Computed values

r2SCAN+rVV10 gives a freestanding (001)-oriented brookite (Pbca) TiO₂ film 6 cation layers thick (pristine surface, indexed using lattice parameters 9.2, 5.4 and 5.1 Å) (remark: not checked against measurements; these methods wrongly put other TiO2 phases below rutile) an excess energy over the rutile-type (P42/mnm) bulk crystal of 348.8 meV per cation and a relative energy of the corresponding bulk phase (bulk rutile, P42/mnm, taken as zero) of -15.8 meV per cation.